First-principles data

When BeGeAs2 [I-42d] (temperature: 300, carriers: electrons, doping: 19) is calculated with DFT (r2SCAN), the n-type power factor anisotropy at 300 K (AMSET, best-axis peak over worst-axis value at the same doping) is 2.1, the zT_max (n-type, 300 K, assumed κ_lat) is 0.63, the electron deformation potential is 1.3 eV, the electronic contribution to the dielectric constant as entered in AMSET is 11.2, the static dielectric constant used in AMSET is 12.2 and the effective polar phonon energy is 34 meV. We ran DFT (r2SCAN) on AgCd₂AlTe₄ [I-42m, no. 121] (temperature: 300, carriers: electrons, doping: 19) and found that its n-type power factor anisotropy at 300 K (AMSET, best-axis peak over worst-axis value at the same doping) is 1.0, its zT_max (n-type, 300 K, assumed κ_lat) is 0.17, its electron deformation potential is 5.5 eV, its electronic contribution to the dielectric constant as entered in AMSET is 7.5, its static dielectric constant used in AMSET is 10.3 and its effective polar phonon energy is 20 meV. We ran DFT (r2SCAN) on NaGaO₂ [Pna2₁, no. 33] (temperature: 300, carriers: electrons, doping: 19) and found that its n-type power factor anisotropy at 300 K (AMSET, best-axis peak over worst-axis value at the same doping) is 1.1, its zT_max (n-type, 300 K, assumed κ_lat) is 0.08, its electron deformation potential is 2.2 eV, its electronic contribution to the dielectric constant as entered in AMSET is 2.9, its static dielectric constant used in AMSET is 6.2 and its effective polar phonon energy is 62 meV.